Calculated properties

| crystal | symmetry | system | method | calculated band-gap energy [eV] |
|---|---|---|---|---|
| PbMg | R-3m, No. 166 | on the lattice of InPb | PBE | 0.00 |